Ru2Nb3Ta3 [No. 71]
functional: r2SCAN
average net Bader charge per Ta atom: 0.32 e
average net Bader charge per Nb atom: 0.50 e
average net Bader charge per Ru atom: -1.23 e

C20H10N4O2 [No. 2]
functional: r2SCAN+rVV10
average net Bader charge per C atom: 0.28 e
average net Bader charge per H atom: 0.20 e
average net Bader charge per O atom: -1.24 e
average net Bader charge per N atom: -1.29 e

AuAg2GeTe4 [No. 121]
functional: r2SCAN+rVV10
average net Bader charge per Ag atom: 0.11 e
average net Bader charge per Au atom: -0.24 e
average net Bader charge per Ge atom: 0.42 e
average net Bader charge per Te atom: -0.10 e

Pu3Ba4LiO12 [No. 12]
functional: r2SCAN+U
average net Bader charge per Li atom: 0.93 e
average net Bader charge per Ba atom: 1.60 e
average net Bader charge per Pu atom: 2.51 e
average net Bader charge per O atom: -1.24 e

TiBaLiF6 [No. 15]
functional: r2SCAN+U
average net Bader charge per Li atom: 0.92 e
average net Bader charge per Ba atom: 1.77 e
average net Bader charge per Ti atom: 2.20 e
average net Bader charge per F atom: -0.81 e

Mg2BaRb3Cl9 [No. 164]
functional: r2SCAN+rVV10
average net Bader charge per Rb atom: 0.89 e
average net Bader charge per Ba atom: 1.59 e
average net Bader charge per Mg atom: 1.75 e
average net Bader charge per Cl atom: -0.86 e

CdCl2-type NiI2
functional: r2SCAN+U+rVV10
average net Bader charge per Ni atom: 0.77 e
average net Bader charge per I atom: -0.39 e

Ag2InTe3 [Cc]
functional: r2SCAN+rVV10
average net Bader charge per Ag atom: 0.13 e
average net Bader charge per In atom: 0.80 e
average net Bader charge per Te atom: -0.35 e

GaCoY4 [No. 15]
functional: r2SCAN
average net Bader charge per Y atom: 1.17 e
average net Bader charge per Co atom: -2.30 e
average net Bader charge per Ga atom: -2.38 e

Cu4RuY5 [No. 123]
functional: r2SCAN
average net Bader charge per Y atom: 1.51 e
average net Bader charge per Ru atom: -1.80 e
average net Bader charge per Cu atom: -1.44 e

MgNiO2H2Cl2 [No. 156]
functional: r2SCAN+U+rVV10
average net Bader charge per Mg atom: 1.75 e
average net Bader charge per Ni atom: 1.29 e
average net Bader charge per O atom: -1.36 e
average net Bader charge per H atom: 0.59 e
average net Bader charge per Cl atom: -0.75 e

Mg2CuGa [Cmcm]
functional: r2SCAN
average net Bader charge per Mg atom: 1.52 e
average net Bader charge per Cu atom: -1.01 e
average net Bader charge per Ga atom: -2.04 e

NiMg2Ge2 [No. 12]
functional: r2SCAN
average net Bader charge per Mg atom: 1.61 e
average net Bader charge per Ni atom: -0.79 e
average net Bader charge per Ge atom: -1.21 e

C10H14Cl2CoN2O2 [P-1]
functional: r2SCAN+rVV10
average net Bader charge per N atom: -1.34 e
average net Bader charge per H atom: 0.24 e
average net Bader charge per Co atom: 1.36 e
average net Bader charge per C atom: 0.20 e
average net Bader charge per O atom: -1.24 e
average net Bader charge per Cl atom: -0.73 e

WNb4Ta3 [No. 123]
functional: r2SCAN
average net Bader charge per Ta atom: -0.04 e
average net Bader charge per Nb atom: 0.26 e
average net Bader charge per W atom: -0.92 e

Zn2AuSr5 [No. 140]
functional: r2SCAN
average net Bader charge per Sr atom: 1.13 e
average net Bader charge per Au atom: -2.50 e
average net Bader charge per Zn atom: -1.50 e